With PW91, we obtain for ScAlBr5Cl (space group P1) (remark: doubtful) a mean electron effective mass of 1.40 m_e.
With rev-vdW-DF2, we obtain for a nanosheet of hexagonal WSeTe (space group P6$_{3}$mc, no. 186) (1 layer) (remark: doubtful) a mean electron effective mass of 0.39 m_e.
Calculations on a sheet of 3R-MoS2 (space group R3m) (3 layers) with LDA yield a mean electron effective mass of 0.44 m_e.
Calculations on orthorhombic MgCdZn$_{2}$O$_{4}$ (space group Amm2, no. 38) with LDA yield a mean electron effective mass of 0.18 m_e.
With r2SCAN, we obtain for triclinic Ga$_{4}$Al$_{2}$AsP$_{5}$ (space group P1, no. 1) (remark: doubtful) a mean electron effective mass of 0.33 m_e.
Calculations on monoclinic Al$_{2}$In$_{3}$GaN$_{6}$ (space group Cm, no. 8) with PBEsol yield a mean electron effective mass of 0.14 m_e.
Calculations on monoclinic Mg$_{2}$ZnCdSn$_{4}$O$_{12}$ (space group Pm, no. 6) with PBE yield a mean electron effective mass of 0.21 m_e.
With LAK, we obtain for a sheet of WSSe (space group R3m) (3 layers) (remark: doubtful) a mean electron effective mass of 0.35 m_e.
Calculations on orthorhombic Al$_{3}$InP$_{2}$Sb$_{2}$ (space group Fmm2, no. 42) with LDA yield a mean electron effective mass of 0.16 m_e.
With rVV10, we obtain for orthorhombic H$_{2}$CrO$_{2}$ (space group Cmc2$_{1}$, no. 36) (remark: not the ground state; doubtful: the gap is so narrow that the bands may be inverted) a mean electron effective mass of 0.57 m_e.
Calculations on rhombohedral LiNbS$_{3}$ (space group R3c, no. 161) with PBEsol yield a mean electron effective mass of 0.58 m_e.
With rev-vdW-DF2, we obtain for Mo3SSeTe6W (space group Pm) (remark: doubtful) a mean electron effective mass of 0.52 m_e.
Calculations on a nanosheet of hexagonal BN (space group P-6m2, no. 187) (2 layers) with GLLB-SC (remark: doubtful) yield a mean electron effective mass of 0.55 m_e.
Calculations on ZrGeHf4O12 (space group I222) with r2SCAN yield a mean electron effective mass of 0.61 m_e.
Calculations on Y2Sc2AlInN6 (space group C2) with mBJ yield a mean electron effective mass of 0.51 m_e.
With PBE, we obtain for Pb2ZrTiO6 (space group Amm2) (remark: doubtful) a mean electron effective mass of 0.52 m_e.
With PBEsol, we obtain for orthorhombic Al$_{2}$Ga$_{2}$As$_{3}$Sb (space group Pmm2, no. 25) a mean electron effective mass of 0.13 m_e.
With PBEsol, we obtain for Mg2SnSiN4 (space group I-4) a mean electron effective mass of 0.25 m_e.
With PBE+D3, we obtain for trigonal LiCuCl$_{2}$ (space group P3m1, no. 156) a mean electron effective mass of 0.35 m_e.
Calculations on monoclinic Sn$_{2}$Ge$_{2}$SeS$_{2}$Te (space group Pm, no. 6) with LDA (remark: doubtful: the gap is so narrow that the bands may be inverted) yield a mean electron effective mass of 0.29 m_e.
Calculations on monoclinic Ca$_{4}$Se$_{3}$SO$_{12}$ (space group Pm, no. 6) with PBE yield a mean electron effective mass of 1.54 m_e.
With PBE, we obtain for monoclinic SiCO$_{4}$ (space group Cc, no. 9) a mean electron effective mass of 0.58 m_e.
Calculations on rhombohedral Ga$_{2}$AlInO$_{6}$ (space group R3, no. 146) with RPBE yield a mean electron effective mass of 0.24 m_e.
Calculations on a nanosheet of monoclinic MoSSe (space group Pm, no. 6) (2 layers) with LDA (remark: doubtful) yield a mean electron effective mass of 0.63 m_e.
Calculations on Tl2O (space group R-3m) with r2SCAN yield a mean electron effective mass of 0.17 m_e.
With PBE, we obtain for GeSnSiN4 (space group Cm) a mean electron effective mass of 0.18 m_e.
With revPBE, we obtain for monoclinic KMnS$_{2}$ (space group C2/c, no. 15) (remark: doubtful: the gap is so narrow that the bands may be inverted) a mean electron effective mass of 0.58 m_e.
With PBE, we obtain for rhombohedral Cs$_{3}$RbBr$_{2}$I$_{2}$ (space group R-3m, no. 166) a mean electron effective mass of 0.36 m_e.
With PBE+D3, we obtain for trigonal In$_{2}$SeS (space group P3m1, no. 156) a mean electron effective mass of 0.10 m_e.
Calculations on monoclinic ScAlSi$_{2}$O$_{7}$ (space group C2, no. 5) with PBEsol yield a mean electron effective mass of 1.50 m_e.
With PBE, we obtain for tetragonal GaBAs$_{2}$ (space group P-4m2, no. 115) a mean electron effective mass of 0.25 m_e.
With r2SCAN, we obtain for orthorhombic CsK$_{3}$P$_{2}$O$_{6}$F$_{2}$ (space group Pmn2$_{1}$, no. 31) a mean electron effective mass of 0.51 m_e.